- SiOCH(CH₂N(CH₃)₂)(CH₃) adsorbate on the Cu(111) slab: rev-vdW-DF2 shortest Si–Cu bond length between adsorbate and surface 2.25 Å, largest C-C bond length inside the adsorbate 1.54 Å, maximum C-N bond length within the adsorbate 1.48 Å, adsorbate C–O bond length 1.45 Å, adsorbate O–Si bond length 1.65 Å